At the r2SCAN+rVV10 level, rhombohedral MgPdCl6 [R3] shows an energy required to liberate one Cl2 molecule of 1.01 eV per molecule and a weight fraction released as Cl2 in the first step of 10.3 %.
At the r2SCAN+rVV10 level, orthorhombic Rb2CuCl4 [Cmce] shows an energy required to liberate one Cl2 molecule of 2.72 eV per molecule and a weight fraction released as Cl2 in the first step of 18.8 %.